Computed values

When the (010) face of Mg₂La₃In₄ (C2/m) (film 5.0 angstroms in thickness) is calculated with r2SCAN+D3(BJ) (remark: doubtful: it includes the strain energy of another functional's geometry), the surface formation energy is 1.07 J/m^2.
When the (112̄0) face of NbRuGe (P6̄m2) (film 8.5 angstroms in thickness) is calculated with r2SCAN, the surface formation energy is 2.38 J/m^2.
We ran r2SCAN on the (001) face of InAs (P4₂/mnm) (film 8.6 angstroms in thickness) and found that its surface formation energy is 0.53 J/m^2. Experiment gives InAs (F-43m) a surface energy of 0.43 J/m² (single crystal, (110) face, indentation).
When the (110) face of half-Heusler ZrPdGe (film 10.8 angstroms in thickness) is calculated with LDA (remark: doubtful: it includes the strain energy of another functional's geometry), the surface formation energy is 2.17 J/m^2.
We ran HISS on the (11-20) surface of CdHg3S2Te2 (R3m) (10.9 Å film) (remark: doubtful: it includes the strain energy of another functional's geometry) and found that its surface formation energy is 0.13 J/m^2.
We ran PET-MAD-S 1.6 (machine-learned potential) on the (001) face of V₂Mo₂C₃ (C2/m) (film 15.2 angstroms in thickness) and found that its surface formation energy is 2.50 J/m^2.
When the (101) face of MnFe₂F₈ (I4̄2m) (film 8.7 angstroms in thickness) is calculated with HSE06 (remark: not the ground state), the surface formation energy is 0.44 J/m^2.
When the (101) face of Ti₃GaN (P4/mbm) (film 13.5 angstroms in thickness) is calculated with HSE06 (remark: doubtful: it includes the strain energy of another functional's geometry), the surface formation energy is 2.33 J/m^2.